Calculated properties

We ran optB88-vdW//rev-vdW-DF2 on CH$_3$CH(CH$_3$)NC(CH$_3$)N* on Al/Ni-terminated NiAl(110) precovered with 12.8 Al*/nm² (0.94 nm² cell) (remark: the same calculation in rev-vdW-DF2 missed its lab check on clean surfaces; the surface itself rearranges) and found that its formation energy referenced to gas-phase CH$_4$, NH$_3$ and H$_2$ is 2.35 eV and its change in adsorption energy relative to the clean surface (positive = weaker binding) is -0.90 eV.

We ran LAK on r2SCAN geometries on a Zn atom (bonded to 4 O and 1 H; to 4 O without the defect; 2.19 Å from the defect) at interstitial H (charge -1; as H on metal; nearest metals In at 1.7 Å, Zn at 2.2 Å, Ga at 3.0 Å, In at 3.1 Å and In at 3.5 Å) in a-In–Ga–Zn–O with cation ratio In:Ga:Zn = 10:1:1 (remark: such values missed their lab check; a learned potential made the glass; usually not the lowest form at this charge; includes a lasting rearrangement of the glass) and found that its ⁶⁷Zn quadrupolar coupling constant C_Q is -17.0 MHz.

We ran G0W0@ωB97X-D3(BJ)//ωB97X-D3(BJ) on gaseous P(OH)(OiPr)2 (name: hydroxydiisopropoxyphosphine) and found that its negative of the energy of occupied level 7 relative to vacuum, counted from the highest, degenerate levels grouped is 13.0 eV, its negative of the energy of occupied level 8 relative to vacuum, counted from the highest, degenerate levels grouped is 13.3 eV, its negative of the energy of occupied level 9 relative to vacuum, counted from the highest, degenerate levels grouped is 13.7 eV, its negative of the energy of occupied level 10 relative to vacuum, counted from the highest, degenerate levels grouped is 13.9 eV, its negative of the energy of occupied level 11 relative to vacuum, counted from the highest, degenerate levels grouped is 14.0 eV and its negative of the energy of occupied level 12 relative to vacuum, counted from the highest, degenerate levels grouped is 14.4 eV.

When Mn on Si's site in 3C-SiC in F-43m (3C polytype, charge +1, spin 1, about Td symmetry, nucleus: C with 4 Si at 1.88 to 1.89 Å, 4.75 Å from the atom with the most spin, mean of 12 alike) is calculated with r2SCAN on HSE06 geometries (remark: may be spin-contaminated; in a test radical the isotropic part was over 25% off the all-electron value), the isotropic HFCC for ¹³C is -0.20 MHz and the b(¹³C) (where A∥ = a + 2b) is -0.26 MHz.

We ran r²SCAN on an O atom (bonded to 2 In and 2 Ga; to 2 In and 1 Ga without the defect; 3.65 Å from the defect) at an O vacancy (charge +2; the missing O was bonded to 2 In and 1 Ga; nearest metals Ga at 1.7 Å, In at 2.1 Å, In at 2.3 Å, In at 3.2 Å and Ga at 3.3 Å) in a-In–Ga–Zn–O with cation ratio In:Ga:Zn = 3:1:1 (remark: such values missed their lab check; a learned potential made the glass) and found that its C_Q(¹⁷O) is 4.34 MHz and its quadrupolar asymmetry parameter η$_Q$ is 0.39.

We ran r2SCAN+rVV10 on a bilayer of GaSe-type GaInSe2 (Se-Ga-In-Se from the bottom) on ZrSe2 midway between AbC AccA and AbC BaaB stacking (sites lettered from the bottom, anions in capitals, strained to a common lattice) (remark: not checked against measurements) and found that its energy relative to AbC AccA stacking is 20.82 meV per unit cell, its interlayer gap Δz between the interfacial atomic planes is 3.306 Å and its electrostatic potential of the top vacuum region relative to the bottom one is -249.0 mV.

When an O atom (bonded to 2 In, 1 Ga and 1 Zn; 2.68 Å from the defect) at an O vacancy holding one H (charge +1; as H on metal; the missing O was bonded to 1 In and 2 Ga; nearest metals Ga at 1.8 Å, In at 2.3 Å, Zn at 2.8 Å, Zn at 2.8 Å and Zn at 3.1 Å) in a-In–Ga–Zn–O with cation ratio In:Ga:Zn = 1:2:1 is calculated with LAK on r2SCAN geometries (remark: such values missed their lab check; a learned potential made the glass), the C_Q(¹⁷O) is 2.20 MHz.

We ran HISS on the complex formed by La incorporated on the Hf sublattice and C incorporated on the O sublattice in monoclinic hafnium oxide in #14 (on the O site with 3 Hf neighbours at a mean 2.08 Å, net spin 1 μB at charge +2 and 2 μB at charge +1, in a metastable form at charge +2) (remark: it has rearranged away from the named sites; one charge is never the lowest (negative U); the host also self-traps holes; such values missed their lab check) and found that its vertical photoluminescence energy for hole capture at charge +1 is 1.34 eV and its vertical valence-band-to-defect transition energy, initial charge +2 is 4.41 eV.

When polar orthorhombic Hf$_{0.25}$Zr$_{0.75}$O$_2$ (space group 29) with cation-site Mg at 3.12% and compensating O vacancies on 1.56% of the O sublattice (stress-free, one quasi-random Zr24Hf7MgO63 cell, uniform polarization reversal with oxygen crossing the cation planes, through Pbcm) is calculated with HSE06 on r2SCAN+rVV10 geometries (remark: not checked against measurements), the energy barrier for polarization reversal is 161.9 meV per formula unit.

When a free-standing 1.04 nm thick (111) film of AuAl2 in Fm-3m (9 atomic layers, both faces Al-terminated and cut 0.87 Å above the next Au layer, 300 K, current along [10-1]) is calculated with PBEsol + non-self-consistent spin-orbit coupling on rescaled r2SCAN geometries (remark: not checked against measurements), the ballistic conductance normalised to width is 8.67 G₀/nm, the ballistic Landauer conductance per cross-sectional area G/A is 0.646 ×10¹⁵ S/m², the bulk-normalized ballistic conductance per area is 0.971 and the ratio of electrical conductivity to that of the bulk for a common constant relaxation time is 0.584.

When I(ads) on tetragonal WSi$_2$(112) with Si termination and 14.5 O(ads) per nm² already present (1.24 nm² cell) is calculated with rev-vdW-DF2 (remark: the surface itself rearranges; the layer rearranges into a lower form than its reference; may include a further rebuilding of the surface), the shortest I–Si bond length between adsorbate and surface is 2.49 Å.

When a Ga dangling bond (backed by two As and one O) with Ge in place of the Ga near the interface of Al2O3 on Ga-terminated GaAs(001) (0.7 Å into the GaAs from interface 1, the upper cation-terminated (001) face of GaAs against Al2O3) is calculated with HISS (remark: one site in one model; shallow levels aren't counted), the q(E$_F$ = E$_{VBM}$), GaAs is 1 e and the q(E$_F$ = E$_{CBM}$), GaAs is 0.00 e.

When a surface Zn atom (bonded to 3 S, and to O of the adsorbate; 0.3 Å below the adsorbate-free surface's top heavy atom) beside intact adsorbed acetylacetone (enol) on bare zinc-blende ZnS(110) (coverage 0.82 per nm²) is calculated with r2SCAN ΔSCF on r2SCAN+rVV10 geometries (remark: its lab check passed, but had no case like this; its calibration, in a metal, may not carry over), the E$_B$(Zn 2p3/2) (adsorbate-free surface E$_{vac}$ = 0, calibrated to one experimental line) is 1027.26 eV.

We ran HSE06 on r2SCAN geometries on an O atom (bonded to 3 Ga; 3.88 Å from the defect) at interstitial H (charge -1; as a hydroxyl; nearest metals Ga at 2.4 Å, In at 2.8 Å, In at 3.0 Å, In at 3.2 Å and Ga at 3.2 Å) in amorphous In-Ga-Zn oxide (In:Ga:Zn = 3:2:1) (remark: such values missed their lab check; a learned potential made the glass; it may ionize in a larger cell; metals trap two of the electrons, and in HSE06 such forms are almost never as stable as charge +1; includes a lasting rearrangement of the glass) and found that its C_Q(¹⁷O) is 5.22 MHz.

When the reactant complex of the gas-phase abstraction Ga(C2H5)3 + CF3 → Ga(CH3CH)(C2H5)2 + CHF3 (doublet) is calculated with PW6B95-D3(BJ)//ωB97X-D3(BJ) (remark: not checked against measurements), the enthalpy at 298 K with respect to the infinitely separated reactants is -70.2 kJ/mol.

We ran r2SCAN+rVV10 on perovskite SrTiO$_3$ with 2 Sr replaced by Na and 2 Ti by Nb in a supercell of 8 formula units (one quasi-random cell, stress-free, space group P1, pseudocubic axes a ≤ b ≤ c) (remark: not checked against measurements; functionals give different space groups; omits the quantum motion that keeps real SrTiO3 non-polar; includes local shifts around the defects) and found that its site-averaged Ti polar displacement δ$_a$ is 0.046 Å, its mean polar off-centring of titanium along the b axis is 0.095 Å and its average c-axis polar displacement of titanium atoms is 0.069 Å.

We ran r²SCAN on hexagonal GaN (layered, basal planes fixed flat) with 18.8% Mg cation-site occupancy and a compensating N-site vacancy fraction of 6.25% (stress-free, one quasi-random Ga39Mg9N45 cell) (remark: not checked against measurements; a structure wasn't relaxed in its final electronic state; a structure has almost no gap, so the k-mesh may be too coarse) and found that its energy referenced to the wurtzite polymorph is 329.8 meV per formula unit.

We ran RPBE on a Si dangling bond (backed by three Si, a centre of the Pb family) near the interface of SiO$_2$ on biaxially strained Si$_{0.75}$Ge$_{0.25}$(110) (in-plane lattice constant of Si) (0.9 Å into the Si0.75Ge0.25 from interface 1, total charge 0, reaction: Si-H + H′2 → Si-H′ + HH′) (remark: one path at one site in one model; the same calculation in HSE06 missed its lab check) and found that its E$_a$,fwd is 2.54 eV, its barrier height for the reverse reaction is 2.49 eV and its energy of reaction (final minus initial state) is 0.04 eV.

We ran r²SCAN on an O atom (bonded to 2 Ga and 1 Zn; 3.83 Å from the defect) at interstitial H (charge -1; as H on metal; nearest metals Ga at 1.6 Å, Zn at 1.8 Å, Ga at 2.9 Å, Ga at 3.2 Å and Zn at 3.2 Å) in amorphous oxide of Ga and Zn in the atomic ratio 2:1 (remark: not checked against measurements; a learned potential made the glass; usually not the lowest form at this charge; without the cell's charged background, about 0.2 eV higher per unit of positive charge; with the core hole its sign may differ) and found that its O 1s binding energy shift without final-state effects, relative to the O average in the defect-free film is -0.25 eV and its change in the atom's initial-state O 1s binding energy on introducing the defect is 0.00 eV.

When a Ga atom (with a share of the trapped electrons; neighbours O at 1.91, 1.92, 2.04 and 2.08 Å; nearest metal Ga at 3.00 Å; 1.52 Å from the defect) at an O vacancy (charge 0; the missing O was bonded to 3 In and 1 Ga; nearest metals Ga at 1.5 Å, In at 2.0 Å, In at 2.4 Å, In at 2.5 Å and Ga at 3.5 Å) in amorphous oxide of In and Ga in the atomic ratio 1:1 is calculated with r2SCAN ΔSCF (remark: not checked against measurements; a learned potential made the glass), the gallium 2p core-level binding energy minus its mean value in the film without defects is -0.56 eV.

When Co(Me-amd)2 adsorbed on Co/Si-terminated CoSi(100) precovered with 2.6 Me-amd per nm² (1.56 nm² cell, Me-amd: N,N'-dimethylacetamidinate) is calculated with optB88-vdW//rev-vdW-DF2 (remark: the same calculation in rev-vdW-DF2 missed its lab check on clean surfaces; the surface itself rearranges; the layer rearranges into a higher form than its reference, and a lower one may exist), the adsorption energy (negative values indicate binding) is -1.37 eV and the change in adsorption energy relative to the clean surface (positive = weaker binding) is 3.53 eV.

When HO$_2$⁻ attack on the Ta-N bond of TaO(OH)$_2$-NHTaO(OH)$_2$ in water, with the O-O bond of HO$_2$⁻ kept intact (cluster model of an oxidised Ta nitride surface) (3 further explicit waters, etchant at 1 mol/L, a path on which the metal first binds the new group) is calculated with PBE0-D3(BJ)/SMD//B3LYP-D4 (remark: this method missed its lab check; includes the metal's uptake of water; the metal may hold too few waters; forms with a further bridge, which can be much lower, were left out), the ΔG(TS4) vs. separated reactants (Ta–N cleavage, 25 °C) is -114.4 kJ/mol and the product-complex free energy at 25 °C, referenced to the free reactants is -187.2 kJ/mol.

When the band of the O-H stretch of weakly hydrogen-bonded OH bonded to Si (the lower in wavenumber of 2 such; one mode per cell) at the reacting site before the step Al-O-H* + HfCl4 → Al-O-HfCl3* + HCl (earlier: AlMe3 monomer binds at O-H and loses Me as CH4, then H2O replaces the grafted group's Me with OH, releasing CH4 (twice)) on (101) surface of α-cristobalite SiO$_2$ with 4.9 Q³ silanols/nm² (1.6 nm² cell) is calculated with r2SCAN+rVV10 (remark: such values missed their lab check in r2SCAN+rVV10; rough for a hydrogen-bonded group), the Morse-estimated fundamental ν$_{01}$ is 3509 cm⁻¹.

We ran LAK on r2SCAN geometries on a Zn atom (bonded to 4 O; 3.18 Å from the defect) at interstitial H (charge -1; as H on metal; nearest metals Zn at 1.6 Å, In at 1.8 Å, Zn at 2.4 Å, Zn at 2.9 Å and Zn at 3.1 Å) in amorphous oxide of In and Zn in the atomic ratio 1:2 (remark: such values missed their lab check; a learned potential made the glass; usually not the lowest form at this charge) and found that its ⁶⁷Zn quadrupolar coupling constant C_Q is 24.1 MHz.